Computed values

We ran HSE06 ΔSCF on r2SCAN geometries on an In atom (neighbours O at 2.05, 2.10, 2.12, 2.13 and 2.19 Å; nearest metal Ga at 2.84 Å) in amorphous InGaZnO4 with a low mass density of 4.75 g cm⁻³ (non-defective cell, melt-quench realization 1) (remark: not checked against measurements; a learned potential made the glass) and found that its In 3d XPS binding energy shift vs. the mean over In atoms in the defect-free film is -0.04 eV.